Q: What does HSE06 give for C(N)-Mg(B) in c-boron nitride (charge -1, spin 1/2, about C3v symmetry, nucleus: B with 1 C at 1.54 Å and 3 N at 1.57 to 1.58 Å, 1.54 Å from the atom with the most spin, mean of 3 alike) (remark: in a test radical the isotropic part was over 25% off the all-electron value)?
A: The isotropic ¹¹B hyperfine coupling constant is -23.0 MHz and the b(¹¹B) (A∥ = a + 2b) is 2.95 MHz.